First-principles data

Crystal	Case	Functional	Remark	Result
CH3C(O)CHCHCHC* dissociation to CH3C(O)CHCCHC* + H* at the (0001) surface of ruthenium	-	optB88-vdW//rev-vdW-DF2	the same calculation in rev-vdW-DF2 missed its lab check	activation barrier relative to the adsorbed reactant 0.40 eV
gas-phase dissociation ZnMe(iPr)⁺ → Zn(iPr) + CH3⁺	-	ωB97M-V//ωB97X-D3(BJ)	not checked against measurements	ΔE of dissociation at 0 K 4.73 eV
Si–H bond-breaking reaction of the model silicon cluster SiH(SiH3)2-H with water in the aqueous phase	associative mechanism, in pure water, 3 extra water molecules treated explicitly	LC-ωPBE-D3(BJ)/SMD//B3LYP-D4	this method missed its lab check	Gibbs free energy barrier at 25 °C (largest rise from the reactants or any preceding minimum) 125.9 kJ/mol; log10 k (Eyring, per bond, k in s⁻¹, 25 °C, pure water) -9.3
zinc-blende silicon carbide	Br_C, charge state +3, free-carrier scattering neglected	HSE06 (partly with r2SCAN force constants) + T-matrix and Boltzmann transport	the same calculation in r2SCAN missed its lab check on dopants that give free carriers; the defect's scattering is probably a little low; may not be converged in the phonon mesh; from a small supercell, whose images affect the defect strongly	concentration of defects at which the phonon thermal conductivity at room temperature falls by 10% 1.9e+18 per cm³; concentration of defects at which the phonon thermal conductivity at room temperature falls by 50% 4.5e+19 per cm³
rutile-type TiO2 with 2 substitutional Y on the Ti sublattice and 1 vacancy on the O sublattice per 16-formula-unit cell	space group P1, fully optimized lattice, most stable atomic arrangement found	r2SCAN+rVV10	not checked against measurements; the rutile cell is partly reconstructed; the rutile cell can't hold a distortion that may lower it	CN_eff(Y) 6; max. Y displacement from ideal site 0.30 Å; max. O displacement from ideal site 0.41 Å
gas-phase silyl group transfer between SiH2Cl2 and SiH4 producing SiH3SiHCl2 and H2	-	CCSD(T)//ωB97X-D3(BJ)	not checked against measurements	Δ‡H at 298 K (singlet PES, referenced to separated reactants) 286.5 kJ/mol
a free-standing (001) film of 6 cation layers cut from monoclinic (P21/c) HfO2	2×1 cell, bare, doped with 1 Al for Hf and 1 interstitial H per 53 Å² cell, dopants in the second cation layer	r2SCAN+rVV10	not checked against measurements	mean effective coordination number (ECoN) of Al 5.8; mean Al–ligand bond length 1.945 Å; average Bader charge of Al 2.52 e; shortest interatomic distance between Al and H 2.42 Å; average change in the vectors between bonded atoms far from any dopant 0.01 Å
hydroxylated rutile SnO2(110), with 4.7 terminal OH and 4.7 bridging OH per nm²	full inhibitor layer of (dimethylamino)trimethylsilane (bound by SiMe3(NMe2) + H* → SiC3H9* + C2H7N), inhibitor coverage 2.3 nm⁻² (molecules), 1.29 nm² cell	optB88-vdW//r2SCAN+rVV10	r2SCAN+rVV10 missed its lab check on layers' densities and losses; this layer may not form	mean per-molecule reaction energy (ΔE) -0.93 eV; ΔE_rxn for re-adsorbing the most weakly bound molecule -1.04 eV
gas-phase reaction TaF5 + SiH4 → TaHF4 + SiH3F	-	transition-state theory on CCSD(T)//PBE0-D3(BJ)	not checked against measurements	log10(k′/s⁻¹), with k′ the pseudo-first-order rate constant at 100 Pa co-reactant and 200 °C -5.2; log10(k′/s⁻¹), with k′ the pseudo-first-order rate constant at 100 Pa co-reactant and 300 °C -3.7; log10(k′/s⁻¹), with k′ the pseudo-first-order rate constant at 100 Pa co-reactant and 400 °C -2.7
reaction Ru(C2H4)(CO)3(g) + e⁻ → Ru(CO)3(g) + C2H4⁺(g) + 2e⁻	-	PBE0-D3(BJ)//ωB97X-D3(BJ)	not checked against measurements	thermodynamic threshold energy at 0 K 11.78 eV
the reaction Ni(CH2CHCH2)(Cp)* → Ni(cyclo[CCHCHCHCH])(CH2CHCH2)* + H* on Ni(111)	-	harmonic transition-state theory on rev-vdW-DF2	this method missed its lab check on barriers	log10 of the forward rate constant in s⁻¹ at 200 °C 8.1; log10 of the forward rate constant in s⁻¹ at 300 °C 9.0; log10 of the forward rate constant in s⁻¹ at 400 °C 9.6; log10 kb (s⁻¹ per site, unit coverages) at 300 °C -6.0; log10 of the reactive sticking coefficient at 300 °C 0.0
O vacancy occupied by two H in amorphous Ga2O3	-	HISS	a learned potential made the glass; not checked against measurements	site-to-site SD of min. single-hop barrier (2 metal-bound H → H2, charge 0) 0.28 eV; standard deviation of the easiest single hop's barrier height over sites, for H hopping from metal to metal in charge state 0 0.29 eV; RMS deviation from the site average of the lowest one-jump barrier in charge state 0, from two M–H to one M–H and one OH (M = metal) 0.37 eV